Simulation summary

[PW91] FeB-type TiSi (space group Pnma), (100) surface, 6.5 Å film (remark: doubtful): density of states within about 0.2 eV of the Fermi energy = 0.566 states/eV per atom